Computed values

RPBE run on yttrium tantalum carbide YTaC2 (R-3m), (11-20) face, 4.9 Å thick film finished: work function = 3.33 eV
DFT-PBEsol run on α-LiAlO2 (R-3m), Cd substituting for Al, under +1% of biaxial strain in the (0001) plane ({111} on the underlying cubic axes), 7.69% Cd finished: net μ_spin per cell = 1 μB, largest atomic spin magnetic moment = 0.129 μB
PBEsol+U run on cadmium chromium selenide spinel finished: largest atomic spin magnetic moment = 3.402 μB
SevenNet-l3i5 (machine-learned potential) run on 1T-nickel ditelluride, (10-10) face, 10.0 Å thick film finished: specific surface energy = 0.33 J/m²
DFT-PBEsol run on ThFe3 (R-3m) finished: magnetic moment per atom = 1.37 μ_B/atom [expt.: saturation moment per atom = 1.03 μB (PuNi3 type, 0 K)]
DFT (r2SCAN) run on AlBN2, (11-20) film, roughly 8 Å in thickness, a {110} face of the cubic parent, outermost aluminum substituted with antimony finished: electron affinity = 2.40 eV
MACE-MPA-0 (machine-learned potential) run on GeHf2O8Si (C2/m) finished: K0 = 213 GPa
rev-vdW-DF2 run on MnNiAl2 (P4/mmm), (110) surface, 3.9 Å film (remark: doubtful: it includes the strain energy of another functional's geometry) finished: specific surface energy = 1.99 J/m²
DFT (LDA) run on In3Ga2 (I4/mmm), Mg substituting for In (12-fold site), 1 in 15 (remark: doubtful) finished: near-Fermi-level density of states (DOS, window half-width ≈ 0.4 eV) = 0.360 states/eV per atom
SCAN run on PtNiSi2 (Pm) finished: near-Fermi-level density of states (DOS, window half-width ≈ 0.4 eV) = 0.280 states/eV per atom
DFT-PBEsol run on tungsten dioxide, P(O) center in a sheet, with 4.17% phosphorus (remark: doubtful) finished: net μ_spin per cell = 0.406 μB, largest atomic spin magnetic moment = 0.019 μB
DFT (r2SCAN) run on BNa3S2Se (C2/c) finished: electron effective mass m* = 1.33 mₑ